DFT results

- In2 Pd1 [I4/mcm, no. 140]: BLYP volume per atom 23.4 Å³/atom